Crystal  Case  Theory  Remark  C_Q (e²qQ/h) of ¹¹⁵In [MHz]
amorphous InGaZnO4 of low density (5.53 g/cm³)  In atom (bonded to 4 O; 2.79 Å from the defect) at an O vacancy (charge +2; the missing O was bonded to 2 In, 1 Ga and 1 Zn; nearest metals Ga at 2.0 Å, Zn at 2.0 Å, In at 2.2 Å, In at 2.7 Å and In at 2.8 Å)  HSE06 on r²SCAN geometries  such values missed their lab check, which had only other elements; a learned potential made the glass  258